{"compound": "Zn3CdSTe3", "space_group": "R3m, rhombohedral", "method": "mTASK", "mean electron mass [electron masses]": 0.17}
{"compound": "GeP", "space_group": "R-3m", "system": "sheet, 4 layers", "method": "r²SCAN+D3(BJ)", "mean distance to the nearest neighbour [Å]": 2.336, "height between the outermost atoms [Å]": 27.54, "mean spacing of the layers [Å]": 7.670}
{"compound": "cesium chromium triiodide", "space_group": "Pbcn, orthorhombic", "method": "GAM", "largest spin moment on one atom [μB]": 3.823, "observed": "CsCrI3 (β, Pbcn): ordered moment = 3.16 μB (for Cr, 1.2 K, neutron diffraction)"}
{"compound": "strontium silver zinc silicide SrAgZnSi2", "space_group": "I-4m2, tetragonal", "system": "(100) surface, film thickness 4.3 Å", "method": "DFT (PBEsol)", "surface energy [J/m²]": 1.04}
{"compound": "AlSiS3", "space_group": "P-31m, trigonal", "method": "DFT-LDA", "volume [Å³ per atom]": 18.6}
{"compound": "hafnium telluride Hf2Te3", "space_group": "R-3, rhombohedral", "system": "neutral N_i defect, Te-rich case, periodic cell with 30 atoms", "method": "MS1", "remark": "doubtful: it includes the strain energy of another functional's geometry", "defect formation energy [eV]": -0.67}
{"compound": "scandium aluminum nitride ScAl5N6", "space_group": "P31m, trigonal", "system": "neutral V_Al defect (site 2 of 2), 36-site supercell", "method": "DFT (PBEsol)", "net spin moment of the cell [μB]": 3, "largest spin moment on one atom [μB]": 0.510}
{"compound": "intermetallic TiFe4Au", "space_group": "F-43m, cubic", "method": "DFT (PBEsol)", "remark": "doubtful", "density of states within about 0.4 eV of the Fermi level [states/eV per atom]": 0.993, "spin polarisation near the Fermi level [%]": -21.09, "largest spin moment on one atom [μB]": 1.784}
{"compound": "copper bismuth selenide Cu3BiSe4", "space_group": "Pmn2_1, orthorhombic", "system": "(110) surface, film thickness 10.4 Å", "method": "HSE06 hybrid DFT", "density of states within about 0.2 eV of the Fermi level [states/eV per atom]": 0.485}
{"compound": "lanthanum palladium germanide LaPdGe2", "space_group": "Cmcm, orthorhombic", "system": "(001) surface, film thickness 6.6 Å", "method": "r2SCAN meta-GGA", "density of states within about 0.2 eV of the Fermi level [states/eV per atom]": 0.772}
{"compound": "intermetallic Pt5PdCo5Ni", "space_group": "Cm, monoclinic", "method": "DFT (PBEsol)", "volume [Å³ per atom]": 12.9}
{"compound": "cinnabar CdTe", "space_group": "P3121", "method": "DFT (PBEsol)", "lattice constant a [Å]": 4.524, "lattice constant c [Å]": 10.26}
{"compound": "hafnium titanium carbide Hf2TiC3", "space_group": "P-3m1, trigonal", "system": "neutral V_Hf defect (site 2 of 2), 48-site supercell, all Δμ = 0 relative to the elemental phases", "method": "DFT (PBEsol)", "remark": "doubtful: the cell's symmetry or starting geometry may have kept it from a lower structure", "defect formation energy [eV]": 9.86}
{"compound": "yttrium zirconium nitride Y3Zr2N4", "space_group": "P-3m1, trigonal", "system": "neutral V_N defect (site 2 of 2), 36-site supercell", "method": "DFT (PBEsol)", "density of states within about 0.4 eV of the Fermi level [states/eV per atom]": 0.409}
{"compound": "ordered Mg0.5Zn0.5S", "space_group": "P-4m2, tetragonal", "system": "Br_S defect, (001)-oriented, in-plane biaxial strain of +1.5%, 1 of 16 sites doped", "method": "HSE06 hybrid DFT", "remark": "doubtful: it includes the strain energy of another functional's geometry", "substitution energy [eV]": 2.31}
{"compound": "9R-BaRuO3", "space_group": "R-3m", "method": "MS-B86bl", "density of states within about 0.4 eV of the Fermi level [states/eV per atom]": 0.588}
{"compound": "SrY2F8", "space_group": "P4/mmm", "system": "O substituting for F, 1 in 24", "method": "DFT (PBEsol)", "net spin moment of the cell [μB]": 1, "largest spin moment on one atom [μB]": 0.848}
{"compound": "barium lanthanum selenide BaLa2Se3", "space_group": "P-3m1, trigonal", "system": "neutral Ba_La defect, 24-site supercell, all Δμ = 0 relative to the elemental phases", "method": "r²SCAN+D4", "defect formation energy [eV]": 0.10}
{"compound": "beta-bismuth trifluoride", "system": "(100) surface, film thickness 6.5 Å", "method": "vdW-DF3-opt1", "ionization potential [eV]": 8.03}
{"compound": "intermetallic TaMn4Al3", "space_group": "P4/mmm, tetragonal", "method": "HISS", "density of states within about 0.4 eV of the Fermi level [states/eV per atom]": 0.302, "spin polarisation near the Fermi level [%]": -13.24, "largest spin moment on one atom [μB]": 3.883}
{"compound": "hexagonal CsVCl3", "space_group": "P63/mmc", "system": "(11-20) surface, 10.8 Å film", "method": "HSEsol", "remark": "not the ground state", "calculated band gap [eV]": 2.58}
{"compound": "vanadium gallium carbide V2GaC", "space_group": "R-3m, rhombohedral", "system": "(11-20) surface, film thickness 7.3 Å", "method": "DFT (PBEsol)", "surface energy [J/m²]": 2.82}
{"compound": "tantalum niobium tungsten selenide TaNb2WSe8", "space_group": "Pmm2, orthorhombic", "system": "neutral Ta_i defect, 24-site supercell", "method": "rVV10", "density of states within about 0.4 eV of the Fermi level [states/eV per atom]": 0.341}
{"compound": "cesium cadmium chloride Cs3CdCl5", "space_group": "I4/mcm, tetragonal", "system": "neutral V_Cs defect (10-fold site), 36-site supercell, all Δμ = 0 relative to the elemental phases", "method": "DFT (PBEsol)", "defect formation energy [eV]": 5.11}
{"compound": "hafnium zirconium gallium antimonide Hf4Zr2GaSb2", "space_group": "Amm2, orthorhombic", "method": "HISS", "volume [Å³ per atom]": 21.2}
{"compound": "cesium thallium arsenide Cs2TlAs", "space_group": "P2_1/m, monoclinic", "system": "(010) surface, film thickness 9.9 Å", "method": "DFT (PBEsol)", "calculated band gap [eV]": 0.54}
{"compound": "intermetallic Ti5NbRu6", "space_group": "Immm, orthorhombic", "system": "(001) surface, film thickness 13.0 Å", "method": "r²SCAN+SOC", "density of states within about 0.2 eV of the Fermi level [states/eV per atom]": 0.600}
{"compound": "SnPtS4", "space_group": "P2/m", "method": "r²SCAN+D3(BJ)-ATM+SOC", "mean electron mass [electron masses]": 0.55}
{"compound": "YScB4", "space_group": "P6/mmm", "system": "neutral Y-on-Sc antisite, 24-atom cell, from the pure elements", "method": "DFT (PBEsol)", "defect formation energy [eV]": 1.11}
{"compound": "intermetallic Y3PdAg2", "space_group": "P-3m1, trigonal", "method": "MACE-MPA-0 (machine-learned potential)", "energy of formation [eV per atom]": -0.52}
{"compound": "intermetallic Nb3Au2", "space_group": "I4/mmm, tetragonal", "method": "BLYP", "density of states within about 0.4 eV of the Fermi level [states/eV per atom]": 0.679}
{"compound": "zirconium tantalum carbide Zr2Ta3C5", "space_group": "I4/mmm, tetragonal", "system": "neutral V_Ta defect (site 1 of 2), 50-site supercell", "method": "BEEF-vdW", "density of states within about 0.4 eV of the Fermi level [states/eV per atom]": 0.245}